| crystal | space group | system | theory | remark | result |
|---|---|---|---|---|---|
| bixbyite indium sesquioxide | Ia3̄, #206 | substitutional fluorine on the oxygen site neighboring the indium vacancy (F_{O}–V_{In}) | DFT-HSE06 | - | metastable (-1/0) acceptor level above the valence band 1.91 eV; metastable (-1/0) acceptor level below the conduction band 0.69 eV; metastable (-2/-1) double acceptor level above the valence band 1.63 eV; metastable (-2/-1) double acceptor level below the conduction band 0.97 eV |
| Y4GeTe4 | C2/m | I on Te's site, site 4i at 0.4 0 0.6 | DFT-HSE06 | - | (0/+1) donor level above the valence band 0.17 eV; (0/+1) donor level below the conduction band 0.00 eV |
| monoclinic Mn₇BiO₁₂ | Cm, #8 | (201̄)-oriented surface, 2 O termination above O and 3 Mn | DFT-r2SCAN | - | work function φ 5.09 eV |
| cubic MoMgBa₂O₆ | Fm3̄m, #225 | hydrogen interstitial (Hᵢ) | r2SCAN with HSE06 band edges | further charges may be stable | zero-phonon line (ZPL) for hole capture at q = 0 2.75 eV; reorganisation energy λ for hole capture by a centre of charge 0 0.86 eV; avg. phonon energy (h⁺ capture at q = 0) 73 meV; lower bound to the Huang-Rhys S factor for hole capture at a centre in charge state 0 11.7; classical hole capture barrier (q = 0) 1.04 eV; PL band maximum ħω_max for radiative capture of a VBM hole in charge state 0 1.89 eV |
| YTiGe | P4/nmm | (101) surface, ending in half a plane of Ge over Ti | DFT-r2SCAN | - | local magnetic moment of the topmost Ti atoms 0.62 μB |
| orthorhombic AlSc₅ | Cmmm, #65 | (001)-oriented surface, Sc₂Al termination above 3 Sc and, on the other side, 3 Sc termination above Sc₂Al | DFT-r2SCAN | - | γ_avg 1.23 J/m²; mean tensile surface stress averaged over in-plane directions 1.1 N/m |
| monoclinic RuBaO₄ | P2₁/c, #14 | (001)-oriented surface, half a layer of O termination above Ba, from the bulk band edges | DFT-HSE06 | - | ionisation energy 6.54 eV |
| rocksalt lutetium monoselenide | - | (100)-oriented surface, LuSe termination above LuSe | DFT-r2SCAN | - | outward displacement of the outermost Lu atoms relative to the slab centre -0.15 angstrom; outward displacement of the outermost Se atoms relative to the slab centre 0.48 angstrom |
| orthorhombic Ga₄LaNaS₈ | Fddd, #70 | gallium vacancy (V_{Ga}), Wyck. 32h, x/a = 0.09, y/b = 0.3, z/c = 0.25, allowed chemical potentials that minimize the defect's E_f | r2SCAN with HSE06 band edges | further charges may be stable | ΔEf(q = -3) with the Fermi energy at the VBM 7.87 eV |
| hexagonal AuPdCa₂As₂ | P6̄m2, #187 | (0001)-oriented surface, AuAs termination above Ca | DFT-r2SCAN | - | work function φ 5.60 eV |
| monoclinic TlSbP₂S₆ | P2₁, #4 | substitutional nitrogen on the sulfur site (N_{S}), 2a site, fractional coordinates 0.17, 0.41, 0.52, growth limit where the defect forms most readily | r2SCAN+rVV10 with HSE06 band edges | further charges may be stable | ΔEf(q = +1) with the Fermi energy at the VBM 1.51 eV; ΔEf(q = -1) with the Fermi energy at the VBM 2.61 eV |
| diamond cubic elemental silicon | Fd3̄m, #227 | substitutional aluminum neighboring substitutional platinum (Al_{Si}–Pt_{Si}) | DFT-HSE06 | another spin is within 0.1 eV | defect magnetic moment μ in the q = -1 state 0 μB |